Formula & Space group & System & Functional & Remark & Result \\
\hline
perovskite holmium scandate & - & conduction-band electrons & DFT-HSE06 & - & Seebeck coefficient α for a doping density of 1e+18/cm³ at 600 K -830 μV/K; Seebeck coefficient α for a doping density of 1e+19/cm³ at 600 K -632 μV/K; Seebeck coefficient α for a doping density of 1e+20/cm³ at 600 K -434 μV/K; Seebeck coefficient α for a doping density of 1e+21/cm³ at 600 K -238 μV/K \\
Au2SbF8 & C2/m & - & r2SCAN+rVV10 & - & atomic volume 14 Å³ per atom \\
Ba5SrS6 & C2/m & - & r2SCAN+rVV10 and r2SCAN & - & Fröhlich coupling constant α for holes 2.96; binding energy of the hole polaron 100 meV; hole polaron effective mass 1.8 m₀; average longitudinal optical (LO) phonon energy 32 meV \\
ZrVP & Pnma & - & DFT-r2SCAN & - & first moment of the normalized zirconium partial phonon density of states 191 cm^-1; first moment of the normalized vanadium partial phonon density of states 253 cm^-1; first moment of the normalized phosphorus partial phonon density of states 330 cm^-1 \\
Ba3Zn5In2O11 & F-43m & - & DFT-r2SCAN & signs depend on the cell's orientation & d14 6.7 pC/N \\
KPuO2(CO3) & P6_3/mmc & - & DFT-r2SCAN & - & specific heat at constant volume at 298 K 0.373 J/g·K \\
LaYCu2O2Se2 & P4mm & conduction-band electrons & r2SCAN + spin-orbit coupling & - & maximum S²σ/τ at 300 K for abs(S) ≥ 100 μV/K 2.4 ×10¹⁰ W/(m K² s); maximum S²σ/τ at 600 K for abs(S) ≥ 100 μV/K 26 ×10¹⁰ W/(m K² s) \\
gallium monoxide & Imm2 & - & DFT-r2SCAN & - & first moment of the normalized gallium partial phonon density of states 224 cm^-1; first moment of the normalized oxygen partial phonon density of states 458 cm^-1 \\